## Cl substituting for Si at the metastable form of the coincidence interface of C54 TiSi2(001) with N-terminated wurtzite AlN(000-1), substituting on the most open Si site, one solute atom per 0.79 nm², matched at 4:9 surface cells, rotated by 0.1°, AlN strained by 2.5% and 1.9%, with a the shortest axis and c the longest
DFT-r2SCAN results
remark: not checked against measurements; an idealized interface, with no sites tried inside the AlN; the clean interface may be only metastable; the solute relaxes over 1 Å off that site
segregation energy E_seg (zero: solute substituting in bulk TiSi2, negative: bound): -2.00 eV

## one N atom replacing one O atom in amorphous In-Ga-Zn oxide (In:Ga:Zn atomic ratio 3:1:2), relative to half a molecule each of N2 and O2, electron chemical potential at the CBM, O site with original nearest neighbours Zn at 1.93, 1.94 Å and In at 2.05 Å
DFT-HSE06 results
remark: a learned potential made the glass; not checked against measurements, and a related check on crystals missed; one site in one model
defect formation energy E^f[X^q] for q = +1: 5.45 eV
defect formation energy E^f[X^q] for q = -1: 4.31 eV

## a-Si3N4 surface model with 4.3 NH2 sites and 4.3 NH sites per nm², etch step (*N)SiF3 + HF(g) + H2O(g) → *NH + H2O(g) + SiF4(g) (HF breaking the last Si-N back bond, with H2O as the proton's relay; once the site has reacted with 2 HF; the site also has a dative bond to *NH2), scission of the 1.72 Å bond at five-coordinate Si, initially bound to F (1.61, 1.61, 1.63 Å) and N (1.72, 2.15 Å), 1.16 nm² cell
r2SCAN+rVV10 results
remark: one patch of a glass that a learned potential made; one site of one small amorphous model; the surface is metastable, as it has a lower form
ΔZPE‡ (relative to the adsorbed state): -0.08 eV
zero-point vibrational energy (ZPVE) contribution to the transition state energy relative to isolated reactants: 0.12 eV
change in zero-point energy on co-adsorption of the two molecules before they react: 0.20 eV

## AlH2(EtCp) adsorbed on Al/Co-terminated CoAl(110)
optB88-vdW//rev-vdW-DF2 results
remark: the same calculation in rev-vdW-DF2 missed its lab check on binding energies; some starts fell apart, so it may be short-lived
adsorption free energy in the harmonic approximation at 200 °C and 10 Pa: -2.13 eV
adsorption free energy in the harmonic approximation at 300 °C and 10 Pa: -1.80 eV
adsorption free energy in the harmonic approximation at 400 °C and 10 Pa: -1.48 eV